Calculated properties

formula  space group  functional  remark  conduction-band effective mass [m_e]
tetragonal LiMg2GaS4  I-42m, No. 121  r2SCAN+D4  -  0.34
beta-RbSiH3  -  GGA-PBEsol  -  0.87
rhombohedral KIBr2  R-3m, No. 166  TASK  -  1.15
rhombohedral B3Al4P3As4  R3m, No. 160  r2SCAN+rVV10  doubtful  0.32
tetragonal K2CdGeSe4  I-42m, No. 121  GGA-PBEsol  -  0.44
monoclinic MgHgS2  Cm, No. 8  LDA  -  0.15
Ba3SiSe4O  R3m  r2SCAN+D3(BJ)-ATM  -  0.69
monoclinic In2AlGaSbAs3  Cm, No. 8  SCAN+rVV10  -  0.04
monoclinic Tl2SrPb2Se4  C2/m, No. 12  GGA-PBEsol  -  0.53
rhombohedral Sr3GeN3  R-3, No. 148  GGA-PBEsol  doubtful: the gap is so narrow that the bands may be inverted  1.00
triclinic CuAgAl2C2O2Cl8  P1, No. 1  HSE06+D3(BJ)  doubtful  2.87
tetragonal B5N4Sb  I-4, No. 82  HSE  -  0.34
cubic AgIn2AlF6  Fm-3m, No. 225  rMS-RPBEl  -  0.59
cubic ScNbO4  F-43m, No. 216  AM05  -  0.98
monoclinic CuAgN2C2O2  C2/m, No. 12  LDA  -  0.66
monoclinic Pb2Sn2TeSSe2  Pm, No. 6  HSE  doubtful: the gap is so narrow that the bands may be inverted  0.29
trigonal Ba5V4O15  P-3m1, No. 164  r2SCAN+D3(BJ)  -  1.30
hexagonal CsCdP  P-6m2, No. 187  r²SCAN  -  0.08
rhombohedral Zn2HfSiO6  R3, No. 146  LDA  -  0.37
monoclinic Be2CdZnSe2S2  C2, No. 5  GGA-PBEsol  -  0.21
trigonal HfAs2O6F2  P-3m1, No. 164  TASK  -  0.63
tetragonal LiCa2NS  P4/mmm, No. 123  r²SCAN  -  0.41
tetragonal MgZnGe2As4  I-4, No. 82  LAK  -  0.08
trigonal Hg3Cd3S5Se  P3m1, No. 156  TASK  -  0.11